InGaZnO4 with an amorphous structure, O atom (bonded to 3 In and 1 Zn; 2.62 Å from the defect) at interstitial H (charge -1; as H on metal; nearest metals Zn at 1.7 Å, In at 2.1 Å, Zn at 2.9 Å, Ga at 3.0 Å and In at 3.2 Å) | r2SCAN (remark: not checked against measurements; a learned potential made the glass; usually not the lowest form at this charge; includes a lasting rearrangement of the glass; without the cell's charged background, about 0.2 eV higher per unit of positive charge; with the core hole its sign may differ) | initial-state O 1s binding energy relative to the average for oxygen in the defect-free film: -0.42 eV | initial-state chemical shift of the O 1s XPS binding energy from the same atom's defect-free value: -0.02 eV
a-InGaO (In:Ga = 1:1), O atom (bonded to 3 Ga; 2.90 Å from the defect) at an O vacancy (charge 0; the missing O was bonded to 1 In and 2 Ga; nearest metals Ga at 1.7 Å, Ga at 1.7 Å, In at 2.5 Å, In at 2.9 Å and Ga at 3.2 Å) | r2SCAN (remark: not checked against measurements; a learned potential made the glass; with the core hole its sign may differ) | initial-state O 1s binding energy relative to the average for oxygen in the defect-free film: 0.41 eV | initial-state chemical shift of the O 1s XPS binding energy from the same atom's defect-free value: -0.12 eV
amorphous indium gallium zinc oxide with an atomic ratio of In:Ga:Zn = 5:1:6, O atom (bonded to 3 In and 1 Zn; 3.71 Å from the defect) at an O vacancy (charge +2; the missing O was bonded to 3 In; nearest metals In at 2.3 Å, In at 2.5 Å, In at 3.0 Å, In at 3.2 Å and In at 3.3 Å) | r2SCAN (remark: not checked against measurements; a learned potential made the glass; includes a lasting rearrangement of the glass; without the cell's charged background, about 0.2 eV higher per unit of positive charge; with the core hole its sign may differ) | initial-state O 1s binding energy relative to the average for oxygen in the defect-free film: 0.82 eV | initial-state chemical shift of the O 1s XPS binding energy from the same atom's defect-free value: 0.07 eV
Ga2O3 with an amorphous structure, O atom (bonded to 3 Ga; 2.98 Å from the defect) at an O vacancy (charge 0; the missing O was bonded to 3 Ga; nearest metals Ga at 1.3 Å, Ga at 1.8 Å, Ga at 1.9 Å, Ga at 3.2 Å and Ga at 3.4 Å) | r2SCAN (remark: not checked against measurements; a learned potential made the glass; includes a lasting rearrangement of the glass; with the core hole its sign may differ) | initial-state O 1s binding energy relative to the average for oxygen in the defect-free film: 0.54 eV | initial-state chemical shift of the O 1s XPS binding energy from the same atom's defect-free value: 0.41 eV
amorphous indium gallium zinc oxide with an atomic ratio of In:Ga:Zn = 3:1:2, O atom (bonded to 2 In and 2 Zn; 3.73 Å from the defect) at interstitial H (charge -1; as H on metal; nearest metals In at 1.7 Å, Ga at 1.9 Å, Zn at 2.9 Å, Ga at 3.0 Å and Ga at 3.2 Å) | r2SCAN (remark: not checked against measurements; a learned potential made the glass; usually not the lowest form at this charge; without the cell's charged background, about 0.2 eV higher per unit of positive charge; with the core hole its sign may differ) | initial-state O 1s binding energy relative to the average for oxygen in the defect-free film: 0.05 eV | initial-state chemical shift of the O 1s XPS binding energy from the same atom's defect-free value: 0.15 eV
amorphous indium gallium zinc oxide with an atomic ratio of In:Ga:Zn = 1:3:6, O atom (bonded to 4 Zn; 3.33 Å from the defect) at interstitial H (charge +1; as a hydroxyl; nearest metals Zn at 2.4 Å, Zn at 2.5 Å, Zn at 2.5 Å, Zn at 2.6 Å and Ga at 2.8 Å) | r2SCAN (remark: not checked against measurements; a learned potential made the glass; without the cell's charged background, about 0.2 eV higher per unit of positive charge; with the core hole its sign may differ) | initial-state O 1s binding energy relative to the average for oxygen in the defect-free film: 0.10 eV | initial-state chemical shift of the O 1s XPS binding energy from the same atom's defect-free value: 0.16 eV
amorphous indium gallium zinc oxide with an atomic ratio of In:Ga:Zn = 4:2:3, O atom (bonded to 3 In and 1 Zn; 2.78 Å from the defect) at an O vacancy (charge 0; the missing O was bonded to 2 In and 1 Ga; nearest metals Ga at 1.6 Å, In at 1.8 Å, In at 1.9 Å, In at 3.1 Å and Ga at 3.3 Å) | r2SCAN (remark: not checked against measurements; a learned potential made the glass; with the core hole its sign may differ) | initial-state O 1s binding energy relative to the average for oxygen in the defect-free film: 0.31 eV | initial-state chemical shift of the O 1s XPS binding energy from the same atom's defect-free value: 0.08 eV
amorphous indium gallium zinc oxide with an atomic ratio of In:Ga:Zn = 2:1:2, O atom (bonded to 1 Ga and 3 Zn; 3.67 Å from the defect) at interstitial H (charge +1; as a hydroxyl; nearest metals Zn at 2.5 Å, Zn at 2.5 Å, Zn at 2.5 Å, In at 2.6 Å and In at 2.7 Å) | r2SCAN (remark: not checked against measurements; a learned potential made the glass; the structure isn't a minimum in HSE06; without the cell's charged background, about 0.2 eV higher per unit of positive charge; with the core hole its sign may differ) | initial-state O 1s binding energy relative to the average for oxygen in the defect-free film: 0.45 eV | initial-state chemical shift of the O 1s XPS binding energy from the same atom's defect-free value: -0.15 eV